| compound | case | theory | remark | thermochemical threshold Eth(0 K) [eV] |
|---|---|---|---|---|
| gas-phase dissociative ionization e⁻ + Ta(NtBu)Br2 → TaBr2⁺ + NtBu + 2 e⁻ | - | ωB97M-V//ωB97X-D3(BJ) | not checked against measurements | 13.75 |
| the gas-phase dissociative electron attachment e⁻ + TiCl2(OH)2 → TiCl(OH)2 + Cl⁻ | - | ωB97M-V//ωB97X-D3(BJ) | not checked against measurements | 0.28 |
| gas-phase dissociative electron attachment e⁻ + ZnEt(OEt) → ZnEt⁻ + OEt | - | ωB97M-V//ωB97X-D3(BJ) | not checked against measurements; a structure keeps a stray imaginary mode | 2.84 |
| OsO2⁺ formation from gas-phase OsO3 (e⁻ + OsO3 → OsO2⁺ + O + 2e⁻) | - | B2GP-PLYP-D3(BJ)//ωB97X-D3(BJ) | not checked against measurements | 16.17 |
| reaction SiF3(NH3)(g) + e⁻ → SiF3⁻(g) + NH3(g) | - | PBE0-D3(BJ)//ωB97X-D3(BJ) | not checked against measurements | -1.79 |
| gas-phase dissociative electron attachment e⁻ + SiMe2Cl → SiMeCl⁻ + CH3 | - | r2SCAN-D4//ωB97X-D3(BJ) | not checked against measurements | 1.49 |
| gas-phase dissociative electron attachment e⁻ + AlMe2(tBu) → AlMe2⁻ + tBu | - | PBE0-D3(BJ)//ωB97X-D3(BJ) | not checked against measurements | 1.95 |
| gas-phase dissociative electron attachment e⁻ + MeCH=NH → CH3CHN⁻ + H | parent molecule: ethanimine | ωB97M-V//ωB97X-D3(BJ) | not checked against measurements | 3.22 |